DFT results

Calculations on Ni(111) on Ti-ended TiB2(0001) (aluminium diboride structure) with r2SCAN+rVV10 yield an interfacial spacing d of 2.08 angstrom. Calculations on Au5Sn on Ge(001) with r2SCAN with HSE06 band edges (remark: this method failed its lab check) yield a barrier height Φ<sub>Bn</sub> of 0.64 eV and a barrier height Φ<sub>Bp</sub> of 0.02 eV. With r2SCAN with HSE06 band edges, we obtain for crystalline Zr3MoN4 on amorphous ZrO2 with 7 O/nm² between them (remark: a learned potential made the glass; doubtful) a barrier height Φ<sub>Bp</sub> of 3.313 eV. With r2SCAN with hybrid band edges, we obtain for the Al<sub>2</sub>Zr<sub>2</sub>O<sub>7</sub>/1L WS<sub>2</sub> interface (remark: a learned potential made the glass; this method failed its lab check) an electron tunneling barrier of 1.801 eV and a hole tunneling barrier of 2.442 eV. Calculations on Cr3Ga on F-terminated diamond(110) with DFT (r2SCAN) yield an interface energy E<sub>int</sub> of -2.76 J/m². With DFT (r2SCAN), we obtain for the La<sub>2</sub>Si<sub>2</sub>O<sub>7</sub>/InAlAs<sub>2</sub> interface (remark: a learned potential made the glass; this method failed its lab check) a density of the insulating layer of 4.480 g/cm^3 and an electronic dielectric constant of the gate insulator of 3.163. Calculations on ScNi2 on c-BN(001) with DFT (r2SCAN) yield an interface energy E<sub>int</sub> of 2.70 J/m². With r2SCAN with HSE06 band edges, we obtain for MnB on SiGe(001) (remark: this method failed its lab check) a barrier height Φ<sub>Bn</sub> of 0.59 eV and a barrier height Φ<sub>Bp</sub> of 0.45 eV. With r2SCAN+rVV10 with HSE06 band edges, we obtain for a film of TiO<sub>2</sub> (100) [P4<sub>2</sub>/mnm] on RuAl<sub>2</sub> (111) a band offset VBM(TiO<sub>2</sub>) − VBM(RuAl<sub>2</sub>) of -3.55 eV and a band offset CBM(TiO<sub>2</sub>) − CBM(RuAl<sub>2</sub>) of -0.77 eV. Calculations on Ni3Si on Si(001), with segregated H with r2SCAN with HSE06 band edges (remark: this method failed its lab check) yield a barrier height Φ<sub>Bn</sub> of 0.57 eV and a barrier height Φ<sub>Bp</sub> of 0.55 eV. With r2SCAN+rVV10, we obtain for Cmc21 MoP2(010) on Pnma Cr3C(001) a work of separation of 4.97 J/m², a shortest film–substrate distance of 2.11 angstrom and a V<sub>CPD</sub> of 0.45 eV. With DFT (r2SCAN), we obtain for the Zn/c-BN (110) interface an interface energy E<sub>int</sub> of 3.35 J/m².